{"formula": "the gas-phase dissociative ionization e⁻ + GaMe2(iPr) → GaMe(iPr)⁺ + CH3 + 2 e⁻", "xc": "r2SCAN-D4//ωB97X-D3(BJ)", "remark": "not checked against measurements", "thermochemical onset at 0 K [eV]": 8.80}
{"formula": "gas-phase dissociative electron attachment e⁻ + SiF3(dmae) → SiF2(dmae)⁻ (rearranged) + F", "case": "dmae: 2-dimethylaminoethoxo", "xc": "B2GP-PLYP-D3(BJ)//ωB97X-D3(BJ)", "remark": "not checked against measurements", "thermochemical onset at 0 K [eV]": 5.19}
{"formula": "gas-phase negative ion formation via e⁻ + OsBr2 → OsBr⁻ + Br", "xc": "r2SCAN-D4//ωB97X-D3(BJ)", "remark": "not checked against measurements; includes a large, rough spin-orbit shift", "thermochemical onset at 0 K [eV]": 1.59}
{"formula": "gas-phase dissociative ionization e⁻ + Sn(NHMe)4 → Sn(NHMe)3 + NHMe⁺ (rearranged) + 2 e⁻", "xc": "r2SCAN-D4//ωB97X-D3(BJ)", "remark": "not checked against measurements", "thermochemical onset at 0 K [eV]": 8.47}
{"formula": "the gas-phase dissociative ionization e⁻ + AuMe(PMe3) → AuMe + PMe3⁺ + 2 e⁻", "xc": "B2GP-PLYP-D3(BJ)//ωB97X-D3(BJ)", "remark": "not checked against measurements", "thermochemical onset at 0 K [eV]": 9.78}
{"formula": "capture of a free electron by vapor-phase AgCl(NH3) with dissociation to AgCl⁻ + NH3", "xc": "ωB97M-V//ωB97X-D3(BJ)", "remark": "not checked against measurements", "thermochemical onset at 0 K [eV]": -0.22}
{"formula": "electron-attachment-induced dissociation of gaseous MoCl into Mo⁻ and a neutral chlorine atom", "xc": "PBE0-D3(BJ)//ωB97X-D3(BJ)", "remark": "not checked against measurements", "thermochemical onset at 0 K [eV]": 3.40}
{"formula": "the gas-phase dissociative ionization e⁻ + SnFBr2 → SnFBr⁺ + Br + 2 e⁻", "xc": "r2SCAN-D4//ωB97X-D3(BJ)", "remark": "not checked against measurements", "thermochemical onset at 0 K [eV]": 11.49}
{"formula": "the gas-phase dissociative electron attachment e⁻ + AlCl2(NH2) → AlCl(NH2) + Cl⁻", "xc": "B2GP-PLYP-D3(BJ)//ωB97X-D3(BJ)", "remark": "not checked against measurements", "thermochemical onset at 0 K [eV]": 1.53}
{"formula": "ion-pair production in the gas phase (e + RhF(CO)2 → Rh(CO)2⁺ + F⁻ + e)", "xc": "ωB97M-V//ωB97X-D3(BJ)", "remark": "not checked against measurements; a ground state's spin is unsure", "thermochemical onset at 0 K [eV]": 8.71}
{"formula": "gas-phase ion-pair formation e⁻ + GeMe3(NSi2H6) → GeMe3⁺ + NSi2H6⁻ + e⁻", "xc": "PBE0-D3(BJ)//ωB97X-D3(BJ)", "remark": "not checked against measurements", "thermochemical onset at 0 K [eV]": 7.45}
{"formula": "gas-phase dissociative ionization e⁻ + Ru(C4H6)(CO) → Ru(CO)⁺ + 1,3-C4H6 + 2 e⁻", "case": "ligand: butadiene", "xc": "B2GP-PLYP-D3(BJ)//ωB97X-D3(BJ)", "remark": "not checked against measurements", "thermochemical onset at 0 K [eV]": 10.52}
{"formula": "gas-phase dissociative electron attachment e⁻ + W(vinyl)Cl5 → WCl5 + C2H3⁻", "xc": "r2SCAN-D4//ωB97X-D3(BJ)", "remark": "not checked against measurements", "thermochemical onset at 0 K [eV]": 1.01}
{"formula": "capture of a free electron by vapor-phase Mo(CO)(N2) with dissociation to Mo(N2)⁻ + CO", "xc": "ωB97M-V//ωB97X-D3(BJ)", "remark": "not checked against measurements; a ground state's spin is unsure", "thermochemical onset at 0 K [eV]": 0.30}
{"formula": "gas-phase dissociative electron attachment e⁻ + GaMeCl2 → GaMeCl + Cl⁻", "xc": "ωB97M-V//ωB97X-D3(BJ)", "remark": "not checked against measurements", "thermochemical onset at 0 K [eV]": 0.79}
{"formula": "the gas-phase dissociative electron attachment e⁻ + Et2S → CH3CHSCH2CH3 + H⁻", "case": "parent molecule: diethyl sulfide", "xc": "B2GP-PLYP-D3(BJ)//ωB97X-D3(BJ)", "remark": "not checked against measurements", "thermochemical onset at 0 K [eV]": 3.31}
{"formula": "gas-phase ion-pair formation e⁻ + SbH2(NHMe) → SbH(NHMe)⁺ + H⁻ + e⁻", "xc": "r2SCAN-D4//ωB97X-D3(BJ)", "remark": "not checked against measurements", "thermochemical onset at 0 K [eV]": 8.90}
{"formula": "C2H3⁻ formation by dissociative electron capture in gaseous AsH(vinyl) with loss of neutral AsH", "xc": "PBE0-D3(BJ)//ωB97X-D3(BJ)", "remark": "not checked against measurements", "thermochemical onset at 0 K [eV]": 2.51}
{"formula": "gas-phase dissociative ionization e⁻ + tBuCOOH → (CH3)3CCO2 + H⁺ + 2 e⁻", "case": "parent molecule: pivalic acid", "xc": "B2GP-PLYP-D3(BJ)//ωB97X-D3(BJ)", "remark": "this method's mean absolute error is over its lab check's limit", "thermochemical onset at 0 K [eV]": 18.09}
{"formula": "gas-phase dissociative electron attachment e⁻ + SiH3(OPh) → SiH2(OPh)⁻ + H", "xc": "r2SCAN-D4//ωB97X-D3(BJ)", "remark": "not checked against measurements", "thermochemical onset at 0 K [eV]": 2.15}
{"formula": "H⁺ fragment ion production via e⁻ + LaH3 → LaH2 + H⁺ + 2e⁻ in the gas phase", "xc": "B2GP-PLYP-D3(BJ)//ωB97X-D3(BJ)", "remark": "not checked against measurements", "thermochemical onset at 0 K [eV]": 16.37}
{"formula": "gas-phase dissociative ionization e⁻ + Zr(OMe)4(OH2) → Zr(OMe)3(OH2) + OCH3⁺ (rearranged) + 2 e⁻", "xc": "r2SCAN-D4//ωB97X-D3(BJ)", "remark": "not checked against measurements", "thermochemical onset at 0 K [eV]": 12.07}
{"formula": "gas-phase dissociative electron attachment e⁻ + SiCl(NHMe) → SiCl + NHMe⁻", "xc": "CCSD(T)//ωB97X-D3(BJ)", "remark": "not checked against measurements", "thermochemical onset at 0 K [eV]": 3.87}
{"formula": "Cl⁺ fragment ion production via e⁻ + ReCl3 → ReCl2 + Cl⁺ + 2e⁻ in the gas phase", "xc": "B2GP-PLYP-D3(BJ)//ωB97X-D3(BJ)", "remark": "not checked against measurements", "thermochemical onset at 0 K [eV]": 16.22}
{"formula": "gas-phase electron-impact dissociative ionization e + MoF(OH) → MoF⁺ + OH + 2e", "xc": "ωB97M-V//ωB97X-D3(BJ)", "remark": "not checked against measurements", "thermochemical onset at 0 K [eV]": 12.03}
{"formula": "dissociative (e,2e) ionization of gas-phase MoO2(NH2)2 to NH2⁺ and neutral MoO2(NH2)", "xc": "ωB97M-V//ωB97X-D3(BJ)", "remark": "not checked against measurements", "thermochemical onset at 0 K [eV]": 14.82}
{"formula": "the gas-phase dissociative ionization e⁻ + Zr(NH2)(NMe2) → Zr(NH2) + NMe2⁺ + 2 e⁻", "xc": "ωB97M-V//ωB97X-D3(BJ)", "remark": "not checked against measurements; a ground state's spin is unsure; spin-contaminated; the ion is taken intact, though it has a lower isomer", "thermochemical onset at 0 K [eV]": 12.53}
{"formula": "the gas-phase dissociative electron attachment e⁻ + AsCl2(NCO) → AsCl(NCO)⁻ + Cl", "xc": "r2SCAN-D4//ωB97X-D3(BJ)", "remark": "not checked against measurements", "thermochemical onset at 0 K [eV]": 1.50}
{"formula": "gas-phase dissociative ionization e⁻ + TaCl3(NMe2) → TaCl2(NMe2)⁺ + Cl + 2 e⁻", "xc": "B2GP-PLYP-D3(BJ)//ωB97X-D3(BJ)", "remark": "not checked against measurements", "thermochemical onset at 0 K [eV]": 11.01}
{"formula": "gas-phase dissociative ionization e⁻ + RhCp(CO)(PMe3) → RhCp(PMe3)⁺ + CO + 2 e⁻", "xc": "r2SCAN-D4//ωB97X-D3(BJ)", "remark": "not checked against measurements", "thermochemical onset at 0 K [eV]": 8.49}
{"formula": "gas-phase negative ion formation via e⁻ + HfCl2Br2 → HfCl2Br⁻ + Br", "xc": "CCSD(T)//ωB97X-D3(BJ)", "remark": "not checked against measurements", "thermochemical onset at 0 K [eV]": 3.04}
{"formula": "reaction WCl5(AsH3)(g) + e⁻ → WCl4(AsH3)⁺(g) + Cl(g) + 2e⁻", "xc": "PBE0-D3(BJ)//ωB97X-D3(BJ)", "remark": "not checked against measurements", "thermochemical onset at 0 K [eV]": 10.35}